bare TiN(100), reaction [CH3O3S]* + MoO2Cl2 → Cl* + [CH3O3S]MoO2Cl* at a full inhibitor layer of methanesulfonic acid (bound by MeSO3H → CH3SO3* + ½ H2; 5.6 per nm²), 1.78 nm² cell, gas at 10 Pa by transition-state theory on rev-vdW-DF2//r²SCAN+rVV10 (remark: not checked against measurements; from a constrained structure, not a true saddle; its electronic state is in doubt; the final products' energy is unknown; with estimated vibrations) => lg(r_net / s⁻¹) per site, competing pathways excluded, T = 250 °C -44.2, lg(r_net / s⁻¹) per site, competing pathways excluded, T = 400 °C -34.8, lg(r_net / s⁻¹) per site, competing pathways excluded, T = 550 °C -28.8
amorphous HfO2 with 6.7 OH/nm², trimethylindium adsorbed on a full inhibitor layer of aniline (bound by aniline + OH* → C6H6N* + H2O; 4.2 per nm²), 1.19 nm² cell, gas at 10 Pa by transition-state theory on r²SCAN+rVV10 (remark: not checked against measurements; one patch of a glass that a learned potential made; with estimated vibrations) => base-10 logarithm of the equilibrium fractional coverage of the intact adsorbate at 250 °C, without reactions -6.7
clean W(110), reaction [C2H5S]* + Hf(NMe2)4 → NMe2* + [C2H5S]Hf(NMe2)3 (Hf(NMe2)4 = tetrakis(dimethylamido)hafnium) at a full inhibitor layer of diethyl disulfide (bound by Et2S2 → 2 C2H5S*; 2.7 per nm²), less one molecule per cell,, 1.48 nm² cell by r²SCAN+rVV10 (remark: an unconfirmed saddle) => atoms-in-molecules (AIM) charge of the reacting W atom at the transition state 0.38 e, atoms-in-molecules (AIM) charge of the reacting S atom at the transition state -0.68 e, atoms-in-molecules (AIM) charge of the reacting Hf atom at the transition state 2.36 e, atoms-in-molecules (AIM) charge of the reacting N atom at the transition state -1.19 e
clean Ru(0001), (1,3-cyclohexadiene)(methylcyclopentadienyl)iridium adsorbed, 1.01 nm² cell by r²SCAN+rVV10 (remark: crowded by its periodic images; the adsorbed molecule has a nearly broken bond) => E_ads of the molecule (negative = bound) -3.72 eV
amorphous SiO2 with 4.1 OH/nm², reaction O-H* + HfCl4 → O-HfCl3* + HCl at a full inhibitor layer of (dimethylamino)dimethyl(octyl)silane (bound by SiMe2(nOct)(NMe2) + H* → SiC10H23* + C2H7N; 2.8 per nm²), 1.45 nm² cell, gas at 10 Pa by transition-state theory on ωB97M-V//r²SCAN+rVV10 (remark: not checked against measurements; one patch of a glass that a learned potential made; the slab has a lower form; with estimated vibrations) => activation energy for reaction out of the adsorbed state from the Arrhenius equation at 250 °C 1.78 eV, log10[k(250 °C)/s⁻¹] for the adsorbed precursor state reacting -5.6, log10(k_−1/s⁻¹) for the reverse step at 250 °C 11.5, log10 of the reaction probability per impingement at T = 250 °C -16.0